At the PBE+D3(BJ) level, Sn<sub>2</sub>ZnO<sub>3</sub> (P2<sub>1</sub>/m) shows a minimum optical phonon frequency ω<sub>min</sub> at the Γ point (imaginary modes negative) of 40.93 cm⁻¹. At the DFT-PBEsol level, the K<sub>2</sub>PtH<sub>4</sub>(1 0 0) surface (I4/mmm) (5.7-Å-thick slab) shows an E<sub>vac</sub> − E<sub>CBM</sub> of 1.8 eV. At the SCAN level, As<sub>Ge</sub> (site 1 of 3) in ordered Si<sub>0.5</sub>Ge<sub>0.375</sub>Sn<sub>0.125</sub> (P3m1) (1 of 12 replaced) (remark: doubtful: it includes the strain energy of another functional's geometry) shows a substitution energy of 0.5 eV. According to rVV10, an isolated sheet of ordered Zn<sub>0.25</sub>Cd<sub>0.75</sub>Se (I-42m) (2 monolayers) has a valence band maximum below the vacuum level of 5.9 eV. At the SevenNet-l3i5+D3(BJ) (machine-learned potential) level, MgSn<sub>3</sub>O<sub>4</sub> (Cm) (remark: doubtful: it relaxed to a cell whose proportions differ from the given one's by over 8%) shows a formation enthalpy of -1.5 eV/atom. At the DFT (LDA) level, Sb<sub>Bi</sub> in MnBi (P6<sub>3</sub>/mmc) (25% Sb-doped) shows a unit cell dimension a of 4.073 Å, a c-axis length of 5.444 Å, an average of the 6 shortest interatomic distances from the doping site of 2.673 Å and a relative variation of the volume per atom of -3.981 %. At the DFT (LDA) level, ZrFe<sub>6</sub>Si<sub>5</sub>Ge (P-6m2) (remark: not the ground state; doubtful: it includes the strain energy of another functional's geometry) shows a mixing energy relative to ZrFe<sub>6</sub>Ge<sub>6</sub> and ZrFe<sub>6</sub>Si<sub>6</sub> in the P6/mmm structure of 8.015 meV/atom. According to TPSS, ordered Hf<sub>0.5</sub>Zr<sub>0.5</sub>SeTe (P3m1) has an average DOS within approximately ±0.4 eV of the Fermi level of 0.230 states/eV per atom. At the DFT-PBEsol level, the CaPd<sub>2</sub>P<sub>2</sub>(1 0 0) surface (I4/mmm) (8.2-Å-thick slab) shows a ⟨d<sub>NN</sub>⟩ of 2.424 Å, a slab thickness d between the centres of the outermost atoms of 6.364 Å and a separation of the closest pair of atoms of 2.160 Å. At the DFT-PBE level, L12 YIn<sub>3</sub> shows a B<sub>0</sub> of 54 GPa. At the DFT-PBEsol level, the (010) surface of monoclinic HfO2 (P21/c) (7.7 Å film) shows a computed E<sub>g</sub> of 1.9 eV. When bulk HfO2 (monoclinic, P21/c) is measured, the band gap is 5.7 eV. According to vdW-DF-cx, a sheet of VSnS4 (P2/m) (1 layer) has an E<sub>vac</sub> − E<sub>F</sub> of 5.9 eV. According to optB88-vdW, xenotime-type ScAsO<sub>4</sub> has a volume per atom of 12 Å³/atom. At the optB88-vdW level, HfZrTiN<sub>3</sub> (P3m1) shows an average DOS within approximately ±0.4 eV of the Fermi level of 0.350 states/eV per atom. According to DFT-PBEsol, Heusler Co2MnGa (Fm-3m) has a net spin moment of 1.0 μ_B/atom. In the lab, it shows a saturation moment per atom of 1.02 μB. At the DFT-PBE level, B3 MgO shows a computed lowest direct band-gap energy E<sub>dir</sub> of 3.483 eV. In experiments on MgO (Fm-3m), the band gap is 7.8 eV (direct). According to r2SCAN+rVV10, Na<sub>3</sub>SbO<sub>4</sub> (P-43n) has a computed maximum gap around the Fermi energy of 2.929 eV and a computed highest occupied to lowest unoccupied eigenvalue gap of 2.929 eV. At the DFT-PBE level, the Nb<sub>2</sub>CN(0 1 0) surface (Pmmn) (6.6-Å-thick slab) (remark: doubtful: it includes the strain energy of another functional's geometry) shows a surface energy σ of 1.3 J m⁻². At the DFT-PBE level, the VSi(0 1 0) surface (Amm2) (7.5-Å-thick slab) shows a surface energy σ of 2.1 J m⁻². According to DFT-PBE, Sn<sub>Bi</sub> in a sheet of BiOBr (1 of 8 replaced) has a net magnetic moment of the simulation cell (spin only) of 1 μB and a highest spin magnetic moment among all atomic sites of 0.528 μB. At the DFT-r2SCAN level, Ta<sub>2</sub>VMoO<sub>6</sub> (R3) shows a computed E<sub>g</sub> of 0.0 eV. According to GFN1-xTB (tight binding), Al<sub>6</sub>GaBAs<sub>8</sub> (P3m1) has a shear modulus (VRH average) of 28.01 GPa, a Young's modulus E in the Hill approximation of 74.52 GPa, an elastic constant C<sub>11</sub> of 111.7 GPa, an elastic constant C<sub>12</sub> of 62.03 GPa, an elastic constant C<sub>13</sub> of 39.98 GPa and an elastic constant C<sub>33</sub> of 151.4 GPa. According to DFT-PBEsol, TiNb2Co9 (Cmmm) has an average DOS within approximately ±0.4 eV of the Fermi level of 1.220 states/eV per atom and a highest spin magnetic moment among all atomic sites of 0.000 μB. According to DFT-PBEsol, the (11-20) surface of ZrSiC2 (R3m) (8.2 Å film) has an E<sub>vac</sub> − E<sub>CBM</sub> of 3.0 eV. At the PET-OMat-S (machine-learned potential) level, Co3NiCu (Imm2) (remark: without LO-TO splitting) shows a highest-frequency Γ mode without LO–TO splitting of 260 cm⁻¹. According to DFT-PBE, the β-GaAlO<sub>3</sub>(0 0 1) surface (C2/m) (11.2-Å-thick slab) has a surface energy σ of 1.9 J m⁻². At the PBE0@PBE level, the wurtzite BN(11-20) surface (12.8-Å-thick slab) shows a valence band maximum below the vacuum level of 7.9 eV. At the DFT-PBEsol level, Na<sub>i</sub><sup>×</sup> in NaCuO<sub>2</sub> (Cmcm) (supercell size: 32 atoms) (remark: doubtful) shows a net magnetic moment of the simulation cell (spin only) of 0.109 μB and a highest spin magnetic moment among all atomic sites of 0.014 μB. At the PET-MAD-S 1.6 (machine-learned potential) level, the (101) surface of NaGaSe2 (I4/mcm) (9.9 Å film) shows a surface energy σ of 0.5 J m⁻². According to DFT-r2SCAN, the NbAs(1 1 0) surface (I4<sub>1</sub>md) (7.3-Å-thick slab) (remark: doubtful: it includes the strain energy of another functional's geometry) has a surface energy σ of 2.0 J m⁻². According to rSCAN, an isolated sheet of Hf<sub>2</sub>SnS<sub>6</sub> (C2/m) (layer number N = 1) has an E<sub>vac</sub> − E<sub>CBM</sub> of 5.5 eV. According to DFT-HSE06, N<sub>O</sub> (3-fold site) in orthorhombic Ba<sub>2</sub>SiO<sub>4</sub> (Pnma) (1 of 16 replaced) has a computed maximum gap around the Fermi energy of 2.809 eV, a computed highest occupied to lowest unoccupied eigenvalue gap of 2.189 eV, a net magnetic moment of the simulation cell (spin only) of 1 μB and a highest spin magnetic moment among all atomic sites of 0.547 μB.